Calculated properties

We ran r2SCAN+rVV10 on the band of the symmetric Si-O stretch of OH bonded to Si (mixed with the bend of OH bonded to Si; one mode per cell) on amorphous SiO2 bearing 2.1 O-bound trimethylsilyl (TMS) groups and 2.1 OH per square nanometer (lateral cell size 1.5 nm²) (remark: one small patch, and a learned potential made the glass) and found that its average length of the stretching bonds is 1.615 Å, its Cartesian force constant of the bonded pair projected onto the bond axis is 28.4 eV/Å² and its assigned motion's contribution to the vibrational band is 45 %.
We ran DFT-PBEsol on the band of the O-H stretch of hydrogen-bonded OH bonded to Ga and In (one mode per cell) at the reacting site before the step O-H* + AlMe3 → O-AlMe2* + CH4 on amorphous InGaZnO4 with 6.9 OH per nm² (1.2 nm² cell) (remark: one small patch, and a learned potential made the glass) and found that its average length of the stretching bonds is 1.003 Å.